DFT results

When the initial uptake of (ethylcyclopentadienyl)(pyrrolyl)ruthenium with no inhibitor on bare Ru(0001) as against amorphous Ta2O5 with 4.7 × 10¹⁴ OH/cm² (P_prec = 10 Pa) is calculated with transition-state theory on rev-vdW-DF2//r2SCAN+rVV10 (no better than guessing on published processes) (remark: this method missed its lab check on sticking probabilities; first steps on ideal surfaces, not a film's selectivity; one patch of a glass that a learned potential made; the slab has a lower form; this approach missed its lab check on selectivity; uptake on Ru(0001) may be too high; uptake on Ta2O5 may be too high), the log10 of the uptake selectivity for Ru(0001) over Ta2O5 (ratio of rates) at 150 °C is 0.0.